r²SCAN+U predicts that calcium hafnium vanadium oxide (Ca2HfVO6) (P2_1/c, monoclinic) has a field gradient Vzz (Ca) of -2.38 ×10²¹ V/m², a field gradient's asymmetry (Ca) of 0.19, a quadrupole coupling size (Ca) of 2.35 MHz, a highest NQR line (Ca) of 0.501 MHz, a field gradient Vzz (Hf) of 14.3 ×10²¹ V/m² and a field gradient's asymmetry (Hf) of 0.23.
HSE06 hybrid DFT predicts that Na2Am(CO3)(PO4) (P2_1/m, monoclinic) has a theoretical band gap of 3.1 eV.
r2SCAN meta-GGA gives Ca6In2NF (Fm-3m, cubic) a colour CIELAB (L*) of 61, a colour CIELAB (a*) of 4, a colour CIELAB (b*) of -14 and a colour CIELAB (C*) of 15.
r²SCAN+rVV10 gives barium tantalum phosphide (Ba4TaP4) (P4_2/nmc, tetragonal) a mean Bader basin volume (Ba) of 30.2 Å³, a mean Bader basin volume (Ta) of 15.6 Å³ and a mean Bader basin volume (P) of 38.0 Å³.
r2SCAN meta-GGA predicts that intermetallic Sc6Co2Cu (Immm, orthorhombic) has an electrons per atom (filled shells, Sc 3d) of 1.9, a band centre from the Fermi level (filled shells, Sc 3d) of -1.41 eV, an electrons per atom (filled shells, Co 3d) of 8.0, a band centre from the Fermi level (filled shells, Co 3d) of -1.81 eV, an electrons per atom (filled shells, Cu 3d) of 9.7 and a band centre from the Fermi level (filled shells, Cu 3d) of -3.18 eV.
r²SCAN+rVV10 gives potassium tantalum sulfide (KTaS4) (C2/c, monoclinic) a shear modulus of 10.7 GPa, a Young's modulus of 27.1 GPa, a Poisson ratio of 0.26, a density of 3.75 g/cm³, a hydrostatic bulk modulus of 15.5 GPa and a universal anisotropy index of 5.0.
r²SCAN+rVV10 gives barium ruthenium zinc nitride (Ba2RuZnN) (P4/mmm, tetragonal) a unscreened plasma energy of free electrons of 4.41 eV, a least unscreened plasma energy over polarisations of 3.62 eV, a lowest plasmon of 7.61 eV, a plasmonic quality −ε1/ε2 at 633 nm of 0.52, a sunlight absorbed by an opaque piece of 42 % and a daylight through a 10 nm film of 40 %.
r²SCAN+rVV10 gives K2CaCl4 (Pbam) a mean Bader basin volume (K) of 20.6 Å³, a mean Bader basin volume (Ca) of 13.3 Å³ and a mean Bader basin volume (Cl) of 34.9 Å³.
r²SCAN+rVV10 predicts that C28H38Br2Cu2N2P2PtS2 (P-1, triclinic) has an elastic constant (C24) of -2.6 GPa, an elastic constant (C25) of -2.9 GPa, an elastic constant (C26) of 4.6 GPa, an elastic constant (C34) of -0.1 GPa, an elastic constant (C35) of -0.6 GPa and an elastic constant (C36) of 1.5 GPa.
HSE06 hybrid DFT predicts that Pa6BCl15 (Im-3m) has a theoretical band gap of 0.8 eV.
r2SCAN meta-GGA predicts that CuPtTeO6 (C2/c, monoclinic) has a sizes of spin moments (with spin-orbit coupling, Cu) of 0.68 μB.
r2SCAN meta-GGA gives intermetallic La6Mg23Bi (Fm-3m, cubic) a theoretical band gap of 0.0 eV.